First-principles data

1. α-quartz SiO<sub>2</sub> (P3<sub>2</sub>21, No. 154), Li in an interstitial position, charge 0, spin 1/2, about C1 symmetry, nucleus: Si with 4 O at 1.65 to 1.76 Å, with the most spin: PBEsol on HSE06 geometries (remark: this charge is never the stable one; its structure isn't quite that of the measured centre; the isotropic part lacks core polarization) Fermi-contact hyperfine coupling a for silicon-29 -944 MHz, ²⁹Si anisotropic hyperfine parameter b (with A∥ = a + 2b) -33.5 MHz
2. partially Cl-substituted Si(110):H (one H per top Si atom, 4.8 H nm⁻² exchanged for Cl), reaction H(surface) + 1/2 Cl2(g) → Cl(surface) + 1/2 H2(g), 1.25 nm² cell: HSE06//r2SCAN+rVV10 (remark: r2SCAN+rVV10 missed its lab check on metals) mean reaction energy between zero coverage and this coverage -1.55 eV
3. 3R-MoS2 (R3m), Ge on Mo's site: HSE06 d<sub>NN</sub>(Ge–S) at q = 0 2.40 Å, distance of the Ge atom from the lattice site, charge 0 0.01 Å, d<sub>NN</sub>(Ge–S) at q = -1 2.38 Å, distance of the Ge atom from the lattice site, charge -1 0.01 Å, d<sub>NN</sub>(Ge–S) at q = -2 2.40 Å, distance of the Ge atom from the lattice site, charge -2 0.00 Å
4. Y_Hf–V_O complex at the head-to-tail 90° (011) domain wall in orthorhombic Pca21 HfO<sub>2</sub>, a twin that exchanges b and c, by the operation (a,c,b), charge +1, defect at (0.5, 0, 0.5) and (0.25, -0.25, 0.75) of the non-polar parent's cell, 3-fold O site, one defect per 74 Å² of wall: HSE06 on r2SCAN+rVV10 geometries (remark: not checked against measurements; the periodic cell distorts the wall's potential step; uncorrected for its images' field, which can attract the wall) magnitude of the defect energy difference between the two domains 0.087 eV
5. hexagonal La2O3 (P-3m1), interstitial H, charge +1, Cs symmetry, local vibrational mode: the 3rd highest of 3, a bend or wag of H across its bond to O: PBEsol at r2SCAN's lattice (remark: its lab check passed, but had no case like this; the structure may be metastable in r2SCAN; may lie within the host's longitudinal optical band) vibrational frequency in the harmonic approximation 638 cm-1
6. Au on Ta's site in amorphous Ta75Si25, mean over sites: PBEsol on r2SCAN geometries (remark: not checked against measurements; a learned potential made the glass; sites were chosen for an easy hop of the host's atom) E<sub>b</sub>(solute–V_Ta), neighbouring pair, positive for attraction 0.32 eV, hopping barrier to a neighbouring vacant Ta site 0.51 eV, difference in vacancy-mediated diffusion activation energy from Ta self-diffusion, taken as barrier difference less vacancy binding energy -0.21 eV
7. diamond (C), Nb on a lattice site, charge +1, Nb relaxed off the site, no free-carrier scattering, 1e20 defects/cm³: r2SCAN + T-matrix and Boltzmann transport (remark: this method missed its lab check on dopants that give free carriers) thermal conductivity (lattice part, 200 K) 694 W/(m K), thermal conductivity (lattice part, 400 K) 372 W/(m K), thermal conductivity (lattice part, 600 K) 334 W/(m K)
8. P21/c Hf<sub>0.5</sub>Zr<sub>0.5</sub>O<sub>2</sub> with 6.25% of the cations replaced by Al, charge-balanced by O vacancies at 1.56% site concentration, clamped to the polar phase's (001) plane at +3% biaxial strain, in its own lowest orientation, one quasi-random Hf15Zr15Al2O63 cell: r2SCAN+rVV10 crystal volume per cation-sublattice site 34.97 Å^3, average in-plane normal stress, (σ<sub>1</sub> + σ<sub>2</sub>)/2, tension positive 4.1 GPa